Simulation summary

amorphous InGaZnO4 with a low mass density of 4.75 g cm⁻³, O atom (bonded to 2 In and 1 Zn; 3.36 Å from the defect) at an O vacancy holding one H (charge +1; as H on metal; the missing O was bonded to 2 In and 1 Ga; nearest metals Ga at 1.7 Å, In at 2.1 Å, Zn at 3.3 Å, In at 3.4 Å and In at 3.6 Å) by LAK on r²SCAN geometries (remark: such values missed their lab check; a learned potential made the glass; includes a lasting rearrangement of the glass) => quadrupole coupling C_Q of ¹⁷O -4.33 MHz